Crystal  System  Method  Remark  Result
(100)-oriented Si₀.₅Ge₀.₅ with a 2×1 surface whose dimer atoms each carry one Cl  etch step (*Si)2SiCl2 + HCl(g) → (*Si)SiCl3 + *SiH (HCl breaking the Si-Si back bond; once the site has reacted with 1 Cl2), initial coordination shell of Si: two Cl at 2.04 and 2.06 Å, two Si at 2.33 and 2.33 Å, rupture of the 2.33 Å bond, supercell area 1.22 nm²  transition-state theory on rev-vdW-DF2//r2SCAN+rVV10  r2SCAN+rVV10 missed its lab check on barriers; includes the strain of a crowded layer; one random arrangement of the alloy  log10 of the elementary-step rate per free surface site in s⁻¹ from the gas at p = 1 Torr and T = 25 °C -23.0; log10 of the elementary-step rate per free surface site in s⁻¹ from the gas at p = 1 Torr and T = 250 °C -12.1; log10 of the elementary-step rate per free surface site in s⁻¹ from the gas at p = 1 Torr and T = 600 °C -6.2; log10(k/s⁻¹) for barrier crossing from the adsorbed state at 25 °C -16.5; log10(k/s⁻¹) for barrier crossing from the adsorbed state at 250 °C -4.7
α-cristobalite SiO2(101) with 4.9 single silanols per nm²  reaction Si-O-H* + GaMe3 → Si-O-GaMe2* + CH4 (next cycle's ligand exchange; following O-H* + SiCl4 → O-SiCl3* + HCl and then O-SiCl3* + H2O → O-SiCl2(OH)* + HCl and then O-SiCl2(OH)* + H2O → O-SiCl(OH)2* + HCl and then O-SiCl(OH)2* + H2O → O-Si(OH)3* + HCl; the grafted Si is bonded to one O of the surface), 1.63 nm² cell  transition-state theory on HSE06-D3(BJ)//r2SCAN+rVV10 with a ωB97M-V cluster correction  r2SCAN+rVV10 missed its lab check on barriers  common logarithm of the reaction rate in s⁻¹ per open site under 1 Torr of reactant gas at 100 °C 0.2; common logarithm of the reaction rate in s⁻¹ per open site under 1 Torr of reactant gas at 200 °C 0.3; common logarithm of the reaction rate in s⁻¹ per open site under 1 Torr of reactant gas at 300 °C 0.3; common logarithm of the reaction rate in s⁻¹ per open site under 1 Torr of reactant gas at 400 °C 0.4; log10(k/s⁻¹) from the adsorbed state at 100 °C 1.9; log10(k/s⁻¹) from the adsorbed state at 200 °C 4.3
Ge(001) surface with a 2×1 surface unit cell and H termination  reaction GeH3SiH3(g) + H* → SiH3* + GeH4(g) (exchange with a surface group; the molecule's Si atom gives one of its own H atoms to the leaving group, and takes the surface's) at a surface Ge atom, in-plane supercell area 2.56 nm²  transition-state theory on ωB97M-V//r2SCAN+rVV10 with a CCSD(T) cluster correction  not checked against measurements; a higher saddle may lie on the way; a lower path may exist  common logarithm of the barrier-crossing frequency per free site, in s⁻¹, from the gas at 1 Torr and 300 °C -14.2; common logarithm of the barrier-crossing frequency per free site, in s⁻¹, from the gas at 1 Torr and 400 °C -11.6; common logarithm of the barrier-crossing frequency per free site, in s⁻¹, from the gas at 1 Torr and 500 °C -9.7; log10(k/s⁻¹) from the adsorbed state at 300 °C -7.0; log10(k/s⁻¹) from the adsorbed state at 400 °C -3.9; log10(k/s⁻¹) from the adsorbed state at 500 °C -1.6
H-passivated Si(111)  reaction Si3H8(g) + H* → Si2H5* + SiH4(g) (exchange with a surface group; the molecule's Si atom gives one of its own H atoms to the leaving group, and takes the surface's) at a surface Si atom, A_cell = 1.15 nm²  transition-state theory on RPBE//r2SCAN+rVV10  not checked against measurements  common logarithm of the reaction rate in s⁻¹ per open site under 1 Torr of reactant gas at 400 °C -14.4; common logarithm of the reaction rate in s⁻¹ per open site under 1 Torr of reactant gas at 600 °C -10.7; common logarithm of the reaction rate in s⁻¹ per open site under 1 Torr of reactant gas at 800 °C -8.3; common logarithm of the reaction rate in s⁻¹ per open site under 1 Torr of reactant gas at 1000 °C -6.7
beta-Si₃N₄ (0001) surface bearing 6.0 NH₂ and 6.0 NH per nm²  etch step (*N)2(*NH)SiF + HF(g) → (*N)2SiF2···*NH2 (HF adding across the Si-N back bond (to *NH)), 1.50 nm² slab cell  transition-state theory on rev-vdW-DF2//r2SCAN+rVV10  r2SCAN+rVV10 missed its lab check on barriers  log10 of the gas-surface reaction rate per open site in s⁻¹ at 1 Torr and 250 °C, gas phase as the initial state -4.5; log10 of the gas-surface reaction rate per open site in s⁻¹ at 1 Torr and 600 °C, gas phase as the initial state -1.7; log10(k/s⁻¹) from the adsorbed state at 25 °C -11.6; log10(k/s⁻¹) from the adsorbed state at 250 °C -1.3; log10(k/s⁻¹) from the adsorbed state at 600 °C 4.2
GaN(101̄0) with NH₂ on every surface Ga and H on every surface N, one per atom  reaction NH2* + N2H4 → NHNH2* + NH3 (surface group's replacement), in-plane supercell area 0.99 nm²  transition-state theory on rev-vdW-DF2//r2SCAN+rVV10  not checked against measurements; a lower path may exist  common logarithm of the barrier-crossing frequency per free site, in s⁻¹, from the gas at 1 Torr and 100 °C -16.1; common logarithm of the barrier-crossing frequency per free site, in s⁻¹, from the gas at 1 Torr and 200 °C -12.5; common logarithm of the barrier-crossing frequency per free site, in s⁻¹, from the gas at 1 Torr and 300 °C -10.1; common logarithm of the barrier-crossing frequency per free site, in s⁻¹, from the gas at 1 Torr and 400 °C -8.4; log10(k/s⁻¹) from the adsorbed state at 100 °C -10.8; log10(k/s⁻¹) from the adsorbed state at 200 °C -5.9
otherwise clean GaAs(001)-c(4×4)α  reaction AsH3(g) + Cl* → AsH2* + HCl(g) (exchange with a surface group; the molecule's H atom bonds to the surface group's Cl atom, and the rest of the molecule stays on the surface) at a surface Ga atom, a neighbouring As bears H, the dimer is the middle one of its block, 1.28 nm² cell  transition-state theory on r2SCAN+rVV10  not checked against measurements; a lower path may exist; the barrier may be largely the molecule's release from another site  common logarithm of the barrier-crossing frequency per free site, in s⁻¹, from the gas at 1 Torr and 400 °C -3.4; common logarithm of the barrier-crossing frequency per free site, in s⁻¹, from the gas at 1 Torr and 550 °C -2.1; common logarithm of the barrier-crossing frequency per free site, in s⁻¹, from the gas at 1 Torr and 700 °C -1.2; log10(k/s⁻¹) from the adsorbed state at 400 °C 2.2; log10(k/s⁻¹) from the adsorbed state at 550 °C 4.2; log10(k/s⁻¹) from the adsorbed state at 700 °C 5.6
1 ML H on diamond(111) (one H per topmost C atom)  reaction C-H* + ZnEt2 → C-ZnEt* + C2H6 (ligand exchange on a hydrogen-ended surface), in-plane supercell area 0.88 nm²  transition-state theory on RPBE//r2SCAN+rVV10  not checked against measurements  common logarithm of the barrier-crossing frequency per free site, in s⁻¹, from the gas at 1 Torr and 100 °C -44.6; common logarithm of the barrier-crossing frequency per free site, in s⁻¹, from the gas at 1 Torr and 200 °C -35.0; common logarithm of the barrier-crossing frequency per free site, in s⁻¹, from the gas at 1 Torr and 300 °C -28.7; common logarithm of the barrier-crossing frequency per free site, in s⁻¹, from the gas at 1 Torr and 400 °C -24.3
clean MgO(100) slab  ligand transfer O* + CF4 → O-CF3* + F*, which hands F to a top Mg atom (originally bonded to 5 O), 1.41 nm² slab cell  transition-state theory on RPBE//r2SCAN+rVV10  not checked against measurements  log10 of the gas-surface reaction rate per open site in s⁻¹ at 1 Torr and 150 °C, gas phase as the initial state -31.2; log10 of the gas-surface reaction rate per open site in s⁻¹ at 1 Torr and 250 °C, gas phase as the initial state -24.9; log10 of the gas-surface reaction rate per open site in s⁻¹ at 1 Torr and 350 °C, gas phase as the initial state -20.5
fluorinated α-Al₂O₃ (0001) surface with an F coverage of 15.3 nm⁻²  ligand transfer F* + BI3 → I* + BFI2, which hands I to a top Al atom (originally bonded to 3 O and 3 F), 1.37 nm² slab cell  transition-state theory on RPBE//r2SCAN+rVV10  r2SCAN+rVV10 missed its lab check on barriers; a surface atom is also pulled from its site  log10 of the gas-surface reaction rate per open site in s⁻¹ at 1 Torr and 150 °C, gas phase as the initial state -38.3; log10 of the gas-surface reaction rate per open site in s⁻¹ at 1 Torr and 250 °C, gas phase as the initial state -30.8; log10 of the gas-surface reaction rate per open site in s⁻¹ at 1 Torr and 350 °C, gas phase as the initial state -25.7
α-AlF₃(011̄2) decorated with a single added AlF₃ unit  ligand transfer F* + TiCl4 → Cl* + TiFCl3, which hands Cl to the added Al atom (originally bonded to 5 F; already with 1 Cl in place of as many F), 1.92 nm² slab cell  transition-state theory on HSE06-D3(BJ)//r2SCAN+rVV10  r2SCAN+rVV10 missed its lab check on barriers; a higher saddle may lie on the way; a lower path may exist; the barrier may be largely the molecule's release from another site; the products lie above the transition state  log10 of the gas-surface reaction rate per open site in s⁻¹ at 1 Torr and 350 °C, gas phase as the initial state 1.0; log10(k/s⁻¹) from the adsorbed state at 150 °C -4.8; log10(k/s⁻¹) from the adsorbed state at 250 °C -1.0; log10(k/s⁻¹) from the adsorbed state at 350 °C 1.6